Simulation summary

Calculations on the (001) surface of Sc2TaS6 [P-31m] with r2SCAN+D4 yield a work function of 6.85 eV. Calculations on the (311) facet of MoBe2 [Fd-3m] with DFT-PBEsol yield a work function of 4.47 eV. Calculations on the (201) facet of KPtGa6 [P4/mmm] with DFT-r2SCAN yield a work function of 3.52 eV. With DFT-r2SCAN, we obtain for the (112) facet of ScFeB2 [Pnma] a work function of 4.13 eV. Calculations on the (10-10) facet of Sc2HfTaRu4 [R-3m] with DFT-r2SCAN yield a work function of 3.60 eV. With DFT-r2SCAN, we obtain for the (10-1) facet of Y6Hf12Ga4N9 [C2/m] a work function of 3.19 eV. With DFT-r2SCAN, we obtain for the (102) facet of TaW4GeB2 [I4/mcm] a work function of 4.37 eV. With DFT-PBEsol, we obtain for the (001) facet of CsLaIr4Ge2Si2 [P4/mmm] a work function of 1.13 eV. With DFT-r2SCAN, we obtain for the (100) surface of TaNi4IrAuTe2 [C2/m] (no spin) a work function of 4.10 eV. With DFT-r2SCAN, we obtain for the (10-10) facet of NiAs-type VP a work function of 5.01 eV. With DFT-r2SCAN, we obtain for the (0001) facet of Bi2Sc6N3S2 [P-3m1] a work function of 4.43 eV. With DFT-r2SCAN, we obtain for the (130) facet of Ti4N5H [I4] a work function of 3.35 eV. With r2SCAN+rVV10, we obtain for the (001) facet of PtAg2 [Cmcm] a work function of 5.00 eV. Calculations on the (211) facet of Zr2VSi2 [P4/mbm] with DFT-r2SCAN yield a work function of 3.94 eV. With DFT-r2SCAN, we obtain for the (110) facet of Rh2InGa [Fm-3m] a work function of 4.75 eV. Calculations on the (311) facet of Co3SbTe2 [Cmcm] with DFT-r2SCAN yield a work function of 4.72 eV. Calculations on the (041) facet of Au2AsP2 [C2/m] with DFT-r2SCAN yield a work function of 5.33 eV. Calculations on the (111) facet of LiCoGa2 [Fm-3m] with r2SCAN+rVV10 yield a work function of 3.54 eV. Calculations on the (0001) facet of RuPt2 [P-3m1] with DFT-r2SCAN yield a work function of 5.31 eV. Calculations on the (110) facet of BaPtGe [P2_13] with DFT-r2SCAN yield a work function of 2.22 eV. Calculations on the (111) surface of NiZn3 [I4/mmm] (no spin) with DFT-r2SCAN yield a work function of 4.54 eV. With DFT-r2SCAN, we obtain for the (010) surface of ZrSi [Pnma] a work function of 3.51 eV. Calculations on the (10-11) facet of HoGa2 [P6/mmm] with DFT-r2SCAN yield a work function of 4.16 eV. Calculations on the (112) surface of Co2Ni3Be4Si2 [Immm] with DFT-r2SCAN yield a work function of 4.82 eV. Calculations on the (0001) facet of Ti4Au2SiC2 [P6_3/mmc] with DFT-r2SCAN yield a work function of 3.80 eV. With DFT-r2SCAN, we obtain for the (0001) facet of EuAl3 [P6_3/mmc] a work function of 2.63 eV. Calculations on the (10-12) facet of Hf5GaGe3 [P6_3/mcm] with DFT-r2SCAN yield a work function of 4.06 eV. Calculations on the (001) facet of Pa4N5Te3 [I4/mmm] with DFT-r2SCAN yield a work function of 6.04 eV. With DFT-r2SCAN, we obtain for the (10-12) facet of RhB [P6_3/mmc] a work function of 4.99 eV. Calculations on the (021) facet of Zr3Ni [Pnma] (spin-unpolarized) with DFT-r2SCAN yield a work function of 3.57 eV. Calculations on the (013) facet of ZrIrSi [Pnma] with DFT-r2SCAN yield a work function of 4.14 eV. With DFT-r2SCAN, we obtain for the (001) facet of BaMgGe [P4/nmm] a work function of 1.60 eV.